DFT (r2SCAN) run on calcium tellurite (010) [Pnma] finished: surface energy = 0.52 J/m2
hybrid DFT (HSE06) run on beta-HfB2O5 finished: calculated band gap = 6.29 eV
DFT (r2SCAN) run on HfNb6Mo5 [P3m1] finished: phonon-limited resistivity at 300 K = 16.8 μΩ cm
DFT (r2SCAN) run on Hf3TaN4 [Pm-3m] finished: volume = 11.3 Å³/atom